rev-vdW-DF2 gives Ru(acac)2(CO) adsorbed on Al-terminated RuAl(100) (acac: acetylacetonate) (remark: some starts fell apart, so it may be short-lived) a shortest Ru-Al distance (adsorbate Ru, surface Al) of 2.45 Å, a shortest O-Al distance (adsorbate O, surface Al) of 1.79 Å, a shortest C-Al distance (adsorbate C, surface Al) of 2.54 Å, a largest Ru-C bond length inside the adsorbate of 2.34 Å, a length of the longest C-C bond within the adsorbed species of 1.52 Å and a largest C-O bond length inside the adsorbate of 1.34 Å.